Simulation summary

Pb4Fe3O8Cl (space group P4/mmm), at 3 GPa by PBEsol+DMFT -> max. long-lived d moment (PM state) 4.671 μ_B, maximum instantaneous local moment of a d shell 4.701 μ_B
Cr$_{6}$V$_{7}$ (space group R$\bar{3}$m, #166) by PBEsol+DMFT -> max. long-lived d moment (PM state) 0.272 μ_B, maximum instantaneous local moment of a d shell 1.955 μ_B, QP mass enhancement 1.292
GaCoNiRu (space group F$\bar{4}$3m, #216) by PBEsol+DMFT -> max. long-lived d moment (PM state) 0.581 μ_B, maximum instantaneous local moment of a d shell 1.542 μ_B, QP mass enhancement 1.717
TaVSi2As2 (space group P4mm), +3.6% biaxial strain in the (110) plane, other dimensions held by PBEsol+DMFT -> max. long-lived d moment (PM state) 0.155 μ_B, maximum instantaneous local moment of a d shell 1.833 μ_B, QP mass enhancement 1.129
Ni$_{2}$Mg (space group Pnma, #62) by PBEsol+DMFT -> max. long-lived d moment (PM state) 0.153 μ_B, maximum instantaneous local moment of a d shell 0.947 μ_B, QP mass enhancement 1.732
MnFePtNi5 (space group P4/mmm), on the lattice of MnFeCoNi5 by PBEsol+DMFT -> max. long-lived d moment (PM state) 3.288 μ_B, maximum instantaneous local moment of a d shell 3.508 μ_B
NiCo$_{4}$RhCu$_{2}$ (space group P4/mmm, #123) by PBEsol+DMFT -> max. long-lived d moment (PM state) 1.043 μ_B, maximum instantaneous local moment of a d shell 1.685 μ_B, QP mass enhancement 2.622
VFeCo$_{4}$S$_{8}$ (space group R3m, #160) by PBEsol+DMFT -> max. long-lived d moment (PM state) 0.831 μ_B, maximum instantaneous local moment of a d shell 1.876 μ_B, QP mass enhancement 1.700
Cr2C (space group Pnnm) by PBEsol+DMFT -> max. long-lived d moment (PM state) 0.240 μ_B, maximum instantaneous local moment of a d shell 1.931 μ_B, QP mass enhancement 1.294
Co$_{3}$Cr (space group I4/mmm, #139), (001) biaxial strain, ε = +1% by PBEsol+DMFT -> max. long-lived d moment (PM state) 0.489 μ_B, maximum instantaneous local moment of a d shell 2.080 μ_B, QP mass enhancement 1.659
Ga$_{2}$NiIr$_{3}$ (space group P$\bar{3}$m1, #164) by PBEsol+DMFT -> max. long-lived d moment (PM state) 0.335 μ_B, maximum instantaneous local moment of a d shell 1.062 μ_B, QP mass enhancement 1.424
Zn$_{2}$Pd$_{5}$Cd (space group I4/mmm, #139) by PBEsol+DMFT -> max. long-lived d moment (PM state) 0.025 μ_B, maximum instantaneous local moment of a d shell 0.545 μ_B, QP mass enhancement 1.006
Co4Pt5In (space group P4/mmm) by PBEsol+DMFT -> max. long-lived d moment (PM state) 1.476 μ_B, maximum instantaneous local moment of a d shell 1.859 μ_B, QP mass enhancement 3.442
PtPd2Se6 (space group C2/m) by PBEsol+DMFT -> max. long-lived d moment (PM state) 0.038 μ_B, maximum instantaneous local moment of a d shell 0.951 μ_B, QP mass enhancement 1.029
SnCuMn$_{2}$S$_{4}$ (space group I$\bar{4}$2m, #121) by PBEsol+DMFT -> max. long-lived d moment (PM state) 4.196 μ_B, maximum instantaneous local moment of a d shell 4.268 μ_B
Rh$_{4}$CoCaP$_{2}$ (space group Immm, #71) by PBEsol+DMFT -> max. long-lived d moment (PM state) 0.427 μ_B, maximum instantaneous local moment of a d shell 1.468 μ_B, QP mass enhancement 1.346
Al$_{3}$CoRh$_{2}$ (space group P4/mmm, #123) by PBEsol+DMFT -> max. long-lived d moment (PM state) 0.248 μ_B, maximum instantaneous local moment of a d shell 1.356 μ_B, QP mass enhancement 1.410
PtCr$_{8}$ (space group I4/mmm, #139), cell parameters taken from V$_{8}$Pt by PBEsol+DMFT -> max. long-lived d moment (PM state) 0.421 μ_B, maximum instantaneous local moment of a d shell 2.112 μ_B, QP mass enhancement 1.422
Ni$_{4}$CoFe$_{3}$ (space group P4/mmm, #123) by PBEsol+DMFT -> max. long-lived d moment (PM state) 2.120 μ_B, maximum instantaneous local moment of a d shell 2.532 μ_B
Al$_{5}$Mn$_{2}$La (space group I4/mmm, #139), cell parameters taken from HfMn$_{2}$Al$_{5}$ by PBEsol+DMFT -> max. long-lived d moment (PM state) 2.174 μ_B, maximum instantaneous local moment of a d shell 2.711 μ_B
WMoN$_{4}$ (space group P$\bar{6}$m2, #187), (11$\bar{2}$0) biaxial strain, ε = +1% by PBEsol+DMFT -> max. long-lived d moment (PM state) 0.038 μ_B, maximum instantaneous local moment of a d shell 1.661 μ_B
NiPd$_{2}$Fe (space group P2/m, #10) by PBEsol+DMFT -> max. long-lived d moment (PM state) 2.841 μ_B, maximum instantaneous local moment of a d shell 2.969 μ_B
MnBSbO (space group Pmc2$_{1}$, #26) by PBEsol+DMFT -> max. long-lived d moment (PM state) 4.465 μ_B, maximum instantaneous local moment of a d shell 4.529 μ_B
WCu$_{2}$MgN$_{4}$ (space group I$\bar{4}$2m, #121), under uniaxial strain of +3% in the [100] direction by PBEsol+DMFT -> max. long-lived d moment (PM state) 0.025 μ_B, maximum instantaneous local moment of a d shell 0.486 μ_B, QP mass enhancement 1.014
VNi8 (space group I4/mmm) by PBEsol+DMFT -> max. long-lived d moment (PM state) 0.175 μ_B, maximum instantaneous local moment of a d shell 1.885 μ_B, QP mass enhancement 1.777
Nb$_{2}$Zr$_{3}$C$_{4}$ (space group C2/m, #12) by PBEsol+DMFT -> max. long-lived d moment (PM state) 0.068 μ_B, maximum instantaneous local moment of a d shell 1.665 μ_B, QP mass enhancement 1.044
RuCrP (space group Pnma, #62), under 2.5 GPa pressure by PBEsol+DMFT -> max. long-lived d moment (PM state) 3.063 μ_B, maximum instantaneous local moment of a d shell 3.410 μ_B
V$_{2}$Mo$_{2}$C$_{3}$ (space group R3m, #160), under 8 GPa pressure by PBEsol+DMFT -> max. long-lived d moment (PM state) 0.181 μ_B, maximum instantaneous local moment of a d shell 1.751 μ_B, QP mass enhancement 1.171
Cd2CrAl3O8 (space group R-3m), +3.38% shear strain between [11-20] and [0001] by PBEsol+DMFT -> max. long-lived d moment (PM state) 2.967 μ_B, maximum instantaneous local moment of a d shell 3.098 μ_B
ZnFe$_{2}$RuC (space group P4/mmm, #123) by PBEsol+DMFT -> max. long-lived d moment (PM state) 1.382 μ_B, maximum instantaneous local moment of a d shell 2.082 μ_B, QP mass enhancement 3.655
MoZr$_{2}$Si$_{2}$ (space group P4/mbm, #127) by PBEsol+DMFT -> max. long-lived d moment (PM state) 0.038 μ_B, maximum instantaneous local moment of a d shell 1.745 μ_B, QP mass enhancement 1.062
PdFeSb (space group P4/nmm, #129) by PBEsol+DMFT -> max. long-lived d moment (PM state) 2.336 μ_B, maximum instantaneous local moment of a d shell 2.619 μ_B